With r2SCAN, we obtain for Heusler Ni₂MnSn(110) surface in No. 225 (6.3 Å thick) a density of states N(E) averaged over approximately EF ± 0.2 eV of 0.463 states/eV per atom, a spin polarization P close to the Fermi level of -22.26 % and a max. atomic spin moment ms of 4.043 μB. Calculations on BaNiS₂(100) surface in No. 129 (4.3 Å thick) with PBEsol yield a density of states N(E) averaged over approximately EF ± 0.2 eV of 0.897 states/eV per atom. Calculations on a (11-20) film of In2PAs (about 10 Å thick ({110} on the underlying cubic axes)) with PBEsol yield a density of states N(E) averaged over approximately EF ± 0.2 eV of 0.551 states/eV per atom. With PBEsol, we obtain for the (001) surface of Y2Al3As2 in C2/m (7.0 Å film) a density of states N(E) averaged over approximately EF ± 0.2 eV of 0.350 states/eV per atom. With PBE, we obtain for Ga₂NAs in No. 156 a density of states N(E) averaged over approximately EF ± 0.2 eV of 0.145 states/eV per atom. With LDA, we obtain for W₂MoSi₆(001) surface in No. 71 (4.8 Å thick) a density of states N(E) averaged over approximately EF ± 0.2 eV of 0.888 states/eV per atom. Calculations on NiSi2 in Fm-3m with PBE yield a density of states N(E) averaged over approximately EF ± 0.2 eV of 0.291 states/eV per atom and a mean carrier speed at the Fermi energy of 6.712 10⁵ m/s. Calculations on a 2D sheet of 1T-chromium ditelluride (number of layers: 2) with PBEsol yield a density of states N(E) averaged over approximately EF ± 0.2 eV of 0.638 states/eV per atom, a spin polarization P close to the Fermi level of 48.94 % and a max. atomic spin moment ms of 2.619 μB. With PBEsol, we obtain for ordered InP₀.₅Sb₀.₅(112̄0) surface in No. 166 (8.0 Å thick) a density of states N(E) averaged over approximately EF ± 0.2 eV of 0.422 states/eV per atom. With PBE, we obtain for MoSiC₂(112̄0) surface in No. 156 (4.7 Å thick) a density of states N(E) averaged over approximately EF ± 0.2 eV of 0.484 states/eV per atom. With PBEsol, we obtain for L11 NiCu in No. 166 a density of states N(E) averaged over approximately EF ± 0.2 eV of 0.852 states/eV per atom and a mean carrier speed at the Fermi energy of 3.478 10⁵ m/s. Calculations on Cu₂TlSe₂(100) surface in No. 139 (3.8 Å thick) with PBEsol yield a density of states N(E) averaged over approximately EF ± 0.2 eV of 0.317 states/eV per atom.